First-principles data

compound & symmetry & case & functional & remark & carbon-13 contact hyperfine coupling [MHz] & dipolar part of the ¹³C hyperfine interaction, (A∥ − A_iso)/2 [MHz] & integrated spin magnetization in the atom's Voronoi volume [electrons] & s-orbital spin population in the atom's PAW sphere [electrons] & site-projected net spin of p character (PAW sphere) [electrons] \\
\hline
carbon (C) & Fd-3m & complex of a monovacancy and N at a substitutional site (V(C)–N(C)), charge 0, spin 1/2, about Cs symmetry, nucleus: C with 4 C at 1.53 to 1.55 Å, 2.42 Å from the atom with the most spin, mean of 2 alike, the lower in isotropic coupling's size of 2 such & HSE06 hybrid DFT & may be spin-contaminated & 33.0 & 4.88 & 0.038 & 0.005 & 0.024 \\